| formula | symmetry | case | functional | result |
|---|---|---|---|---|
| In4P2AsSb | I-42m | - | PET-OMat-S (machine-learned potential) | formation energy from the elements -0.17 eV atom⁻¹ |
| Fe1 P1 Se3 | R-3, rhombohedral | - | DFT-LDA | density of electronic states g(E) within roughly 0.2 eV on either side of the Fermi level 0.532 states/eV per atom |
| Hf1 Mo1 O5 | Pmn21, orthorhombic | -1.2% [010] uniaxial strain | GGA-PBE | lattice parameter a 3.858 Å; unit cell dimension b 3.922 Å; lattice parameter c 13.31 Å; density ρ 5.843 g cm⁻³; average nearest-neighbor distance 1.888 Å; shortest Mo–neighbor distance in the first coordination shell 1.732 Å |
| ordered In0.5Ga0.5P0.5As0.5 | Pmm2, orthorhombic | -1% equibiaxial strain in (100) | GGA-PBE | lattice parameter a 4.137 Å; unit cell dimension b 4.097 Å; lattice parameter c 5.821 Å; density ρ 4.888 g cm⁻³; average nearest-neighbor distance 2.475 Å; shortest P–neighbor distance in the first coordination shell 2.433 Å |
| ordered In0.5Al0.5P0.5As0.5 | R3m, rhombohedral | - | PBEsol+D3(BJ) | lowest Γ-point phonon frequency excluding acoustic modes (imaginary reported as negative) 57.30 1/cm |
| ordered Sn0.5Si0.5S0.5Se1.5 | - | ultrathin sheet | r²SCAN | lowest Γ-point phonon frequency excluding acoustic modes (imaginary reported as negative) 95.22 1/cm |
| bct Sn | I4/mmm | - | GGA-PBEsol | density of electronic states g(E) within roughly 0.2 eV on either side of the Fermi level 0.521 states/eV per atom; mean magnitude of the group velocity on the Fermi surface 15.58 10⁵ m/s |
| Ba6 F1 In2 N1 | Fm-3m, cubic | - | AM05 | density of electronic states g(E) within roughly 0.2 eV on either side of the Fermi level 0.895 states/eV per atom |